First-principles data

Calculations on tetragonal CdSnP2(110) covered by cubic CuI(110) with r²SCAN+rVV10 yield a work of separation (WoS) of 1.02 J/m^2, a minimum distance across the interface of 2.18 Å and an interfacial dipole of -0.12 eV.
With r²SCAN+rVV10 with HSE06 band edges, we obtain for tetragonal CsAuCl3(001) contacted by rhombohedral Bi(01-12) (remark: this method failed a lab check: a barrier's change between two metals on one substrate) a Schottky barrier Φ_n of 0.13 eV and a Schottky barrier Φ_p of 0.71 eV.
Calculations on orthorhombic AlInN2(010) [wurtzite (10-10)] covered by hexagonal LaZn5(10-10) with r²SCAN+rVV10 yield a minimum interfacial distance of 2.30 Å and an interfacial dipole of -1.17 eV.
Calculations on orthorhombic Sb2S3(100) contacted by face-centered cubic Pt(110) with r²SCAN+rVV10 with HSE06 band edges (remark: this method failed a lab check: a barrier's change between two metals on one substrate) yield a Schottky barrier Φ_n of 1.07 eV and a Schottky barrier Φ_p of 0.72 eV. In the lab, Pt on Sb2S3 shows a Schottky barrier for electrons of 0.59 eV (n-type, chemically deposited polycrystalline film, measured at 1 MHz).